DFT results

rhombohedral graphite (C) (R$\bar{3}$m), at 4 GPa | r2SCAN+rVV10 | a-axis length 2.450 Å | lattice parameter c 9.393 Å | D$_{calc}$ 2.452 g/cm3 | mean NN distance 1.414 Å | shortest C–neighbor distance in the first coordination shell 1.414 Å | longest C–X distance (X = first-shell neighbor) 1.414 Å; vs lab value: C (graphite β, rhombohedral, R-3m) at ambient pressure: a = 2.461, c = 10.061 Å (hexagonal axes); C (phase not stated) at ambient pressure: density 3.5 g/cm³ (293 K, higher of two allotrope values)
Nb$_6$Cr$_2$Sn (Imm2), -3% biaxial strain in the (001) plane | r2SCAN | cell volume per atom 16.4 A^3/atom
InAl$_3$N$_3$Sb (P3m1) | HSE06 | DOS within ~0.2 eV of E$_F$ 0.105 states/eV per atom
C$_6$F$_4$I$_2$ (P2$_1$/c) | PET-MAD-S 1.6+D3(BJ) (machine-learned potential) | heat of formation -0.60 eV/atom
W$_2$Hf$_3$C$_5$ (R$\bar{3}$m) | PET-OMat-S (machine-learned potential) | Voigt–Reuss–Hill shear modulus 172.2 GPa | VRH Young's modulus 426.9 GPa | C$_{11}$ 483.4 GPa | C$_{12}$ 159.9 GPa | C$_{13}$ 176.2 GPa | C$_{33}$ 471.9 GPa
LiSbF$_6$ (Fm$\bar{3}$m) | SevenNet-l3i5 (machine-learned potential) | cell volume per atom 15.8 A^3/atom
PbFBr (Cmcm), started as P21/m | r2SCAN+rVV10 | structural energy difference relative to the Cmcm form 0.00 meV per atom
Mo$_2$ZnC (R$\bar{3}$m) | PBEsol | B$_0$ 189 GPa